Calculated properties

formula; case; method; remark; result
Bi-doped InP (F-43m, 6.25% of P sites substituted, 1.2×10²¹ cm⁻³); ordered neutral dopants, r2SCAN+rVV10 lattice parameters of the pristine host, spin-orbit coupling neglected; HSE06 on r2SCAN geometries; not checked against measurements; "VBM shift upon doping, with host-core alignment 0.207 eV; Bloch spectral weight of the VB edge 85 %; Bi contribution to the valence band maximum 14 %; ΔE_CBM (doped minus undoped, host cores aligned) 0.026 eV; unfolded spectral weight of the conduction band minimum 94 %; Bi character at the bottom of the conduction band 1.9 %"
InGaZnO4 (R3m) with Nb on 11.1% of the Ga sites (1.4×10²¹ cm⁻³); crystal with Ga and Zn in separate layers, periodic array of neutral dopants, at the undoped r2SCAN lattice, site symmetry m, no spin-orbit coupling; TASK on r2SCAN geometries; "not checked against measurements; another form is close in energy, and other methods may prefer it"; "VBM shift upon doping, with host-core alignment -0.065 eV; Bloch spectral weight of the VB edge 96 %; Nb contribution to the valence band maximum 0.3 %; energy of the minority-spin valence band edge relative to the majority-spin edge 0.008 eV; ΔE_CBM (doped minus undoped, host cores aligned) 0.012 eV; unfolded spectral weight of the conduction band minimum 96 %"
2H-MoSe2 (P63/mmc) substitutionally doped with niobium to 3.2×10²⁰ cm⁻³ (2% of the molybdenum sites); layered bulk, neutral dopants in a periodic supercell, undoped r2SCAN+rVV10 lattice parameters, without SOC; LAK on r2SCAN+rVV10 geometries; not checked against measurements; "VBM shift upon doping, with host-core alignment 0.041 eV; Bloch spectral weight of the VB edge 97 %; Nb contribution to the valence band maximum 2.1 %; ΔE_CBM (doped minus undoped, host cores aligned) 0.017 eV; unfolded spectral weight of the conduction band minimum 99 %; Nb character at the bottom of the conduction band 0.3 %"
heavily tungsten-doped In2O3 (Ia-3) with 6.25% indium-site substitution (1.9×10²¹ cm⁻³); ordered array of neutral impurities, 6 nearest-neighbor O, pure host's r2SCAN lattice, local symmetry 2, spin-orbit coupling neglected; TASK on r2SCAN geometries; "not checked against measurements; another form is close in energy, and other methods may prefer it"; "VBM shift upon doping, with host-core alignment -0.128 eV; Bloch spectral weight of the VB edge 88 %; W contribution to the valence band maximum 0.2 %; energy of the minority-spin valence band edge relative to the majority-spin edge 0.012 eV; ΔE_CBM (doped minus undoped, host cores aligned) -0.030 eV; unfolded spectral weight of the conduction band minimum 94 %"